With DFT-LDA, we obtain for W₃Ge₂Si₄ in I4/mmm, no. 139 a DOS within ~0.2 eV of EF of 0.158 states/eV per atom.
Calculations on VNiAs₂ in Pmn2₁, no. 31 (+1.6% strain applied along the [100] axis) with r²SCAN yield a DOS within ~0.2 eV of EF of 0.358 states/eV per atom, a spin polarisation in the vicinity of the Fermi level of -51.09 % and a largest single-site spin moment (m_max) of 1.195 μ_B.